DFT results

Calculations on a surface Zn atom (bonded to 3 O, and to N of the adsorbate; 1.1 Å below the adsorbate-free surface's top heavy atom; one of 2 alike) beside the adsorbed product of the step O-H* + ZrCp(NMe2)3 → O-Zr(C5H5)(NMe2)2* + HNMe2 on hydroxylated wurtzite ZnO(0001), with 5.6 bridging OH per nm² (coverage 0.92 per nm²) with HSE06 ΔSCF on r²SCAN+rVV10 geometries (remark: its lab check passed, but had no case like this; the slab has an unscreened polarization field; the slab's own field lowers the top's lines by roughly 0.2 eV against the substrate's; its calibration, in a metal, may not carry over; the product may have lower forms) yield a BE(Zn 2p3/2) relative to E_vac of the surface prior to adsorption (single-line experimental calibration) of 1024.13 eV.